compound & theory & remark & result \\
\hline
P6$_3$mc GaN(10$\bar{1}$0) on top of Fm$\bar{3}$m RbI(110), fit 3 & r2SCAN+rVV10 & - & work of separation W$_{sep}$ 0.534 J/m²; minimum distance across the interface d$_{min}$ 2.77 angstrom; interface dipole 1.37 eV \\
Fm$\bar{3}$m LaMg$_3$(111) on top of R$\bar{3}$c AlF$_3$(0001) & r2SCAN+rVV10 & this method failed a lab check: work of separation & work of separation W$_{sep}$ 1.48 J/m² \\
Be(0001) on LiF(110) (rock salt structure) & r2SCAN+rVV10 & this method failed a lab check: a work of adhesion's change between two substrates & work of separation W$_{sep}$ 0.480 J/m²; work of adhesion (limited to the metal's work of cohesion) 0.482 J/m²; θ$_c$ 139 degrees \\
Fm$\bar{3}$m Rh(111) on top of Pm$\bar{3}$m CuAu$_3$(111) & r2SCAN+rVV10 & - & work of separation W$_{sep}$ 3.21 J/m²; minimum distance across the interface d$_{min}$ 2.54 angstrom; Φ(Rh) − Φ(CuAu$_3$) 0.0223 eV \\
P6$_3$/mmc Zr(0001) on top of Pm$\bar{3}$m ScPt$_3$(111) & r2SCAN+rVV10 & - & work of separation W$_{sep}$ 4.70 J/m²; minimum distance across the interface d$_{min}$ 2.77 angstrom; Φ(Zr) − Φ(ScPt$_3$) -0.547 eV \\
P4$_2$/nmc Nb$_4$O$_5$(100) on top of Fm$\bar{3}$m NaCl(100), fit 2 & r2SCAN+rVV10 & this method failed a lab check: work of separation & work of separation W$_{sep}$ 0.604 J/m² \\
Fm$\bar{3}$m Au(100) on top of Fm$\bar{3}$m LiF(100) & r2SCAN+rVV10 & this method failed a lab check: work of separation & work of separation W$_{sep}$ 0.465 J/m² \\
Fm-3m HfN(100) on I-42m V3S(110) & r2SCAN+rVV10 & - & work of separation W$_{sep}$ 3.83 J/m²; minimum distance across the interface d$_{min}$ 2.06 angstrom; Φ(HfN) − Φ(V$_3$S) -1.39 eV \\
Fm$\bar{3}$m BaSe(100) on top of P$\bar{3}$m1 SrMg$_2$Bi$_2$(10$\bar{1}$1) & r2SCAN+rVV10 & - & work of separation W$_{sep}$ 0.698 J/m²; minimum distance across the interface d$_{min}$ 2.67 angstrom; interface dipole -0.954 eV \\
Fm$\bar{3}$m KCl(100) on top of P3$_1$21 Te(10$\bar{1}$0) & r2SCAN+rVV10 & - & work of separation W$_{sep}$ 0.204 J/m²; minimum distance across the interface d$_{min}$ 3.35 angstrom; interface dipole -0.396 eV \\
P6$_3$/mmc Co(10$\bar{1}$0) on top of C2/m Ni$_3$Sn$_4$(001) & r2SCAN+rVV10 & - & work of separation W$_{sep}$ 2.84 J/m²; minimum distance across the interface d$_{min}$ 2.31 angstrom; Φ(Co) − Φ(Ni$_3$Sn$_4$) 0.417 eV \\
Fd-3m La2Zr2O7(110) on F-43m ZnSe(110) & r2SCAN+rVV10 & - & work of separation W$_{sep}$ 0.699 J/m²; minimum distance across the interface d$_{min}$ 1.95 angstrom; interface dipole -1.50 eV \\
P6$_3$mc ZnS(10$\bar{1}$0) [4H polytype] on top of Fm$\bar{3}$m LiF(100) & r2SCAN+rVV10 & - & work of separation W$_{sep}$ 0.325 J/m²; minimum distance across the interface d$_{min}$ 2.10 angstrom; interface dipole 1.26 eV \\
Fd$\bar{3}$m Ti$_2$C(100) on top of Fm$\bar{3}$m MgO(100), fit 2 & r2SCAN+rVV10 & this method failed a lab check: work of separation & work of separation W$_{sep}$ 0.622 J/m² \\
P$\bar{4}$3m Cu$_3$NbSe$_4$(110) on top of I$\bar{4}$2d CuBSe$_2$(101) & r2SCAN+rVV10 & - & work of separation W$_{sep}$ 0.753 J/m²; minimum distance across the interface d$_{min}$ 2.24 angstrom; interface dipole -0.325 eV \\
Pm$\bar{3}$m YZn(110) on top of F$\bar{4}$3m BeS(110) & r2SCAN+rVV10 & this method failed a lab check: work of separation & work of separation W$_{sep}$ 1.44 J/m² \\